Calculated properties

Formula; Space group; System; Method; Remark; Result
TiO2 in the rutile structure with Al on 2 of the Ti sites and 1 O site left vacant in 8 formula units; -; lowest arrangement found, (101) film clamped to the lattice of IrO2, space group P1, the ideal rutile cell's axes, single domain at 0 K and fixed strain; r2SCAN+rVV10 with PBEsol's Born charges and ε∞; "this method missed its lab check; undoped rutile TiO2 comes out much too soft"; "lowest principal static dielectric constant 28.2; middle eigenvalue of the static dielectric tensor 31.2; largest eigenvalue of the static dielectric tensor 70.4"
amorphous In-Zn oxide (In:Zn = 1:3); -; "O atom (bonded to 1 In and 3 Zn; 3.46 Å from the defect) at interstitial H (charge -1; as a hydroxyl; nearest metals Zn at 2.0 Å, Zn at 2.2 Å, Zn at 2.6 Å, In at 2.6 Å and Zn at 2.7 Å)"; r²SCAN; "not checked against measurements; a learned potential made the glass; it may ionize in a larger cell; metals trap two of the electrons, and in HSE06 such forms are almost never as stable as charge +1; without the cell's charged background, about 0.2 eV higher per unit of positive charge; with the core hole its sign may differ"; "initial-state ΔBE(O 1s) vs. the O mean in the defect-free film -0.02 eV; ΔEB(O 1s, initial state) with respect to the same site in the defect-free cell -0.17 eV"
amorphous oxide with a metal composition of In:Ga:Zn = 3:1:2; -; "O atom (bonded to 3 In and 1 Zn; 3.30 Å from the defect) at interstitial H (charge +1; as a hydroxyl; nearest metals In at 2.6 Å, In at 2.7 Å, In at 2.8 Å, Ga at 2.8 Å and In at 2.9 Å)"; LAK on r2SCAN geometries; "such values missed their lab check; a learned potential made the glass"; nuclear quadrupole coupling constant C_Q of ¹⁷O -0.99 MHz
NiAl; Pm-3m; (5 -1 1) face, unreconstructed, vicinal to Al-ended (100), third lowest-energy edge termination in PBEsol at midway chemical potentials, whose least coordinated atom is Al with 4 neighbours, with 1 more Al atom per period than the crystal and its terraces would have; RPBE on rescaled PBEsol geometries; not checked against measurements; vacuum work function 4.12 eV
(-111)-oriented monoclinic HfO2 after surface hydroxylation (2.3 × 10¹⁴ terminal and 2.3 × 10¹⁴ bridging OH groups/cm²); -; N atom (bonded to 3 C, and to Hf of the surface) of intact adsorbed NMe3, coverage 0.76 per nm²; HSE06 ΔSCF on r2SCAN+rVV10 geometries; not checked against measurements; core-level N 1s binding-energy shift (relative to N bonded to 3 C in gaseous NMe3) 0.10 eV
bare bixbyite In2O3(111); -; reaction In* + SnCl4(g) → [1 Sn in In's place, with 1 Cl adsorbed]* + InCl3(g) at a top In atom (originally bonded to 5 O), 1.78 nm² cell; HSE06-D3(BJ)//r2SCAN+rVV10; not checked against measurements; reaction energy ΔE of the surface conversion -1.10 eV
amorphous oxide with a metal composition of In:Ga:Zn = 2:2:1; -; "O atom (bonded to 2 Ga and 1 Zn; 2.61 Å from the defect) at interstitial H (charge +1; as a hydroxyl; nearest metals Ga at 2.5 Å, In at 2.7 Å, Ga at 2.8 Å, Zn at 2.8 Å and In at 2.9 Å)"; LAK on r2SCAN geometries; "such values missed their lab check; a learned potential made the glass"; nuclear quadrupole coupling constant C_Q of ¹⁷O 5.18 MHz
clean (100)-oriented TiN surface; -; "reaction Mo(cht)(CO)3 → C10H7MoO3* + H* (by C-H scission, on the surface's metal atoms; Mo(cht)(CO)3 = tricarbonyl(cycloheptatriene)molybdenum) at a full inhibitor layer of butanal (bound by butanal → C4H7O* + ½ H2; 5.6 per nm²), 1.78 nm² cell"; optB88-vdW//r2SCAN+rVV10; "not checked against measurements; a product has no bond to the surface, and might desorb; its electronic state is in doubt"; energy change of reaction from isolated reactants to adsorbed products 1.62 eV
cobalt–tin neutral-atom pair in isolation; -; lowest electronic state found, relative to the separate atoms; scalar-relativistic Hartree-Fock; not checked against measurements; "two-body interaction energy at 0.7 Å separation 634.7 eV; two-body interaction energy at 0.8 Å separation 391.2 eV; two-body interaction energy at 0.9 Å separation 251.1 eV; two-body interaction energy at 1 Å separation 162.7 eV; two-body interaction energy at 1.1 Å separation 105.7 eV; two-body interaction energy at 1.2 Å separation 69.48 eV"
amorphous InGaZnO4 (cooled at 270 K/ps); -; "O vacancy (charge +1; the missing O was bonded to 1 In, 1 Ga and 1 Zn; nearest metals Zn at 1.7 Å, Ga at 2.1 Å, In at 2.5 Å, Ga at 3.2 Å and Ga at 3.5 Å)"; r²SCAN; "not checked against measurements; a learned potential made the glass; this form is never the stable one in HSE06"; "rms width of the whole ESR spectrum from In, Ga and H hyperfine coupling 44.0 mT; residual In, Ga and H hyperfine-induced ESR width without the dominant nucleus (SD of the full spectrum about its centre) 14.0 mT; spin-density participation ratio normalised to a cell of about 170 atoms 0.054"
OH-passivated 4H-SiC(0001) (one Si–OH bond per topmost Si); -; reaction O-H* + MoOCl4 → O-MoOCl3* + HCl, 0.98 nm² cell, gas at 10 Pa; transition-state theory on r2SCAN+rVV10; "this method missed its lab check on sticking probabilities; a higher saddle may lie on the way; an electron probably moves on adsorption; on the hexagonally stacked one of this polytype's two terraces"; "log₁₀ of the net reaction rate per surface site (s⁻¹) at 150 °C, side reactions ignored -8.0; log₁₀ of the net reaction rate per surface site (s⁻¹) at 250 °C, side reactions ignored -6.8; log₁₀ of the net reaction rate per surface site (s⁻¹) at 350 °C, side reactions ignored -5.9; log₁₀ of the net reaction rate per surface site (s⁻¹) at 450 °C, side reactions ignored -5.3"
amorphous oxide with a metal composition of In:Ga:Zn = 2:1:1; -; O atom (bonded to 1 In, 2 Ga and 1 Zn at 1.86 to 2.36 Å), defect-free, quenched sample 4; r²SCAN; "such values missed their lab check; a learned potential made the glass"; "nuclear quadrupole coupling constant C_Q of ¹⁷O -2.95 MHz; asymmetry parameter of the nuclear quadrupole interaction 0.36"
the reaction BH3* → BH2* + H* on Mo(321); -; -; rev-vdW-DF2; -; "stretched B-H bond length in the TS geometry (bond breaking) 1.68 Å; rigid-slab imaginary frequency at the first-order saddle point, given as a positive number 534 cm⁻¹; q_ads(TS), net Bader charge -0.93 e; change in forward activation energy on including zero-point energy -0.06 eV"
attack by the O atom of aqueous NH2OH on SiO2 (modeled by the Si(OSiH3)(OH)2-OSiH3 cluster) with rupture of the Si–O bond; -; 3 further explicit waters, etchant at 1 mol/L, associative path; r2SCAN-D4/SMD//B3LYP-D4; this method missed its lab check; "ΔG‡ at 25 °C (maximum rise in G from the reactants or any prior minimum) 81.6 kJ mol⁻¹; common logarithm of the transition-state theory (TST) rate per bond per second in 1 molar etchant at 25 °C -1.5"
argon–calcium neutral-atom pair in isolation; -; lowest electronic state found, classical scattering by the repulsive part of the potential, by centre-of-mass energy; scalar-relativistic r2SCAN; not checked against measurements; "MTCS at 100 eV 3.72 Å²; MTCS at 300 eV 2.05 Å²; MTCS at 1000 eV 0.931 Å²; MTCS at 3000 eV 0.404 Å²"
gas-phase dissociative ionization e⁻ + InH(NMe2) → InH + NMe2⁺ + 2 e⁻; -; -; PBE0-D3(BJ)//ωB97X-D3(BJ); "not checked against measurements; a ground state's spin is unsure; the ion is taken intact, though it has a lower isomer"; 0 K thermochemical threshold energy 9.73 eV
AlMe2(OiPr) adsorbed on β-Si3N4(0001) with 6.0 OH and 6.0 NH per nm²; -; coverage 0.67 per nm², intact; r2SCAN+rVV10; the surface is metastable, as it has a lower form; "E_def(surface) 0.72 eV; adsorbate contribution to the deformation energy 0.75 eV; interaction energy of the strained adsorbate and surface in the distortion/interaction analysis -3.19 eV; ΔEc,nl on adsorption (nonlocal dispersion term) -0.47 eV"
amorphous oxide with a metal composition of In:Ga:Zn = 2:1:2; -; "O atom (bonded to 4 In; 3.62 Å from the defect) at an O vacancy (charge +2; the missing O was bonded to 2 In and 2 Zn; nearest metals Zn at 1.8 Å, In at 2.3 Å, Zn at 2.9 Å, In at 2.9 Å and Zn at 3.2 Å)"; r²SCAN; "such values missed their lab check; a learned potential made the glass"; "nuclear quadrupole coupling constant C_Q of ¹⁷O -2.24 MHz; asymmetry parameter of the nuclear quadrupole interaction 0.75"
amorphous oxide with a metal composition of In:Ga:Zn = 1:2:1; -; O atom (neighbours In at 2.06 Å (which has 5 O), In at 2.06 Å (5 O), In at 2.11 Å (5 O)), defect-free, quenched sample 1, 1 eV broadening, energy scale calibrated to ZnO's measured peak; LAK with a full core hole on r2SCAN geometries; "not checked against measurements; a learned potential made the glass"; "absolute height of the 1st of 5 peaks in the oxygen K-edge absorption spectrum 1.23 Mb; peak absorption cross section at the oxygen K edge (2nd peak out of 5) 0.60 Mb; oxygen K-edge X-ray absorption cross section at peak 3 of 5 0.56 Mb; cross section at the 4th of 5 maxima in the O K-edge XANES 0.56 Mb; cross section at the 5th of 5 maxima in the O K-edge XANES 0.55 Mb"
hydroxylated α-Al2O3(0001), with 15.3 bridging OH per nm²; -; "surface O atom (bonded to 4 Al; 2.2 Å below the surface's top heavy atom; one of 21 alike)"; r2SCAN on r2SCAN+rVV10 geometries; -; "O Bader charge (ground state) -1.67 e; Bader charge of O with the core hole (hole charge included) -0.96 e; range (max − min) of O 1s shifts over like atoms in the initial-state approximation 0.06 eV"
amorphous Ga-Zn oxide (Ga:Zn = 1:5); -; "Zn atom (bonded to 4 O; 3.84 Å from the defect) at an O vacancy (charge +2; the missing O was bonded to 1 Ga and 2 Zn; nearest metals Zn at 2.0 Å, Ga at 2.0 Å, Zn at 2.5 Å, Zn at 3.2 Å and Ga at 3.2 Å)"; HSE06 on r2SCAN geometries; "such values missed their lab check; a learned potential made the glass"; ⁶⁷Zn NQCC (C_Q) -7.9 MHz
Bi-doped rutile TiO2 with 1 Bi replacing Ti and 1 interstitial H per 8 formula units; -; lowest arrangement found, stress-free, space group P1; r2SCAN+rVV10; not checked against measurements; "effective coordination number of Bi 6; greatest distance of any Bi atom from its ideal site 0.06 Å; greatest distance of any O atom from its ideal site 0.38 Å; average distance from H to its bonded neighbors 0.978 Å; min. H bond length 0.978 Å; effective coordination number of H 1"
hydrogenated amorphous silicon carbon nitride (SiCN:H) with 39 at.% H (model composition Si36N22C28H54); -; reaction Si-CH3 + H2S → Si-SH + CH4 of one molecule with one Si-CH3 bond, at one 1.87 Å bond picked as typical, with the attacked Si bonded to 1 H and 3 C, and the leaving C to 3 H and 1 Si at angles of 105°, 113° and 114° to the bond, with the molecule beside it, before it reacts; r2SCAN+rVV10; the glass is a bond-switching model; "net atomic charge on the attacked Si (Bader) 2.74 e; QTAIM charge of the leaving C atom -0.70 e; AIM charge on the sulfur atom from the reactant molecule 0.00 e; Bader effective charge of the H atom that undergoes transfer -0.06 e"
OH/H-terminated Si(100)-(2×1) (one of each per dimer, all OH on the same side of the dimer row); -; reaction OH* + BuSH → SBu* + H2O (BuSH = butanethiol), 1.18 nm² cell, gas at 10 Pa; transition-state theory on rev-vdW-DF2//r2SCAN+rVV10; this method missed its lab check on sticking probabilities; "log₁₀ of the net reaction rate per surface site (s⁻¹) at 150 °C, side reactions ignored -7.0; log₁₀ of the net reaction rate per surface site (s⁻¹) at 250 °C, side reactions ignored -6.0; log₁₀ of the net reaction rate per surface site (s⁻¹) at 350 °C, side reactions ignored -5.3; log₁₀ of the net reaction rate per surface site (s⁻¹) at 450 °C, side reactions ignored -4.8"
nitrogen–barium neutral-atom pair in isolation; -; lowest electronic state found; scalar-relativistic r2SCAN; -; "HOMO eigenvalue at an interatomic distance of 1.1 Å -2.45 eV; HOMO eigenvalue at an interatomic distance of 1.2 Å -2.74 eV; HOMO eigenvalue at an interatomic distance of 1.3 Å -3.06 eV; HOMO eigenvalue at an interatomic distance of 1.4 Å -3.30 eV; HOMO eigenvalue at an interatomic distance of 1.5 Å -3.48 eV; HOMO eigenvalue at an interatomic distance of 1.6 Å -3.64 eV"
hydroxylated wurtzite ZnO(0001) (5.6 bridging OH per nm²) with adsorbed O2; -; coverage 0.92 per nm², intact; rev-vdW-DF2//r2SCAN+rVV10; "not checked against measurements; the slab has an unscreened polarization field"; E_ads (negative for stable adsorption) -0.14 eV
substitutional Sb on one Si site 1.9 Å below the Si-terminated PtSi(011) surface; -; axes b < a < c; r2SCAN+rVV10 on rescaled rev-vdW-DF2 geometries; "the same calculation in rev-vdW-DF2 missed its lab check on pure metals; run without spin, though it may be magnetic; metastable, as the impurity lies lower away from the site"; "energy change on replacing one silicon atom with antimony drawn from gaseous SbH3 less 3/2 H2, the removed atom going to solid silicon 0.04 eV; seg. energy (ref. like site at depth 5.1 Å, negative favors this site) -0.22 eV"
F at the Σ5 (210)[001] symmetric tilt grain boundary in fcc Ir; -; substituting for Ir, 3.03 solute atoms per nm²; LAK + Landauer transport; "the same calculation in r2SCAN missed its lab check on pure metals' clean boundaries; the solute changed the boundary's structure"; "solute-induced increase in specific grain boundary resistance 0.35 fΩ m²; area-normalized resistance 0.837 fΩ m²; mean reflection coefficient for electrons 62.8 %; Landauer conductance per unit cross-sectional area 0.7504 ×10¹⁵ S/m²"
bare W(110); -; "tetrakis(dimethylamido)molybdenum adsorbed on a full inhibitor layer of butanethiol (bound by BuSH → C4H9* + S* + ½ H2; 2.7 per nm²), less one molecule per cell,, 1.48 nm² cell"; transition-state theory on optB88-vdW//r2SCAN+rVV10; "not checked against measurements; it binds more strongly between the inhibitors; its electronic state is in doubt; rates may be too high at low temperature; with estimated vibrations"; "kB T² d ln k_des/dT for molecular desorption at 250 °C 1.28 eV; log10 of the molecular desorption rate constant in s⁻¹ at 150 °C 3.4; log10 of the molecular desorption rate constant in s⁻¹ at 250 °C 6.3; log10 of the molecular desorption rate constant in s⁻¹ at 350 °C 8.3"
substitutional N at the O site in a-InGaZnO with In:Ga:Zn = 1:4:1; -; at an O site originally bonded to Ga at 1.87 Å, Ga at 2.10 Å, In at 2.18 Å; r²SCAN; "a learned potential made the glass; not checked against measurements, and a related check on crystals missed; the RPA puts such levels lower in energy; one site in one model"; (−/+) charge transition level below the CBM 0.80 eV
the gas-phase reaction [InCl2(NEtMe)]2 → 2 InCl2(NEtMe); -; -; a collision-limit estimate on ωB97M(2)//PBE0-D3(BJ); not checked against measurements; "upper-limit estimate of log10(k∞ / s⁻¹) at T = 200 °C -7.4; upper-limit estimate of log10(k∞ / s⁻¹) at T = 300 °C -2.5; upper-limit estimate of log10(k∞ / s⁻¹) at T = 400 °C 0.9"
Li2MgIn; Fm-3m; r2SCAN structure; r2SCAN + Boltzmann transport with a constant mean free path; not checked against measurements; "transverse orbital magnetoresistance Δρ/ρ at Bλ = 100 T nm (averaged over three axes) 0.73 %; transverse orbital magnetoresistance Δρ/ρ at Bλ = 1000 T nm (averaged over three axes) 28 %; orbital LMR at B × MFP = 100 T nm (mean of three axes) 0.38 %; orbital LMR at B × MFP = 1000 T nm (mean of three axes) 15 %"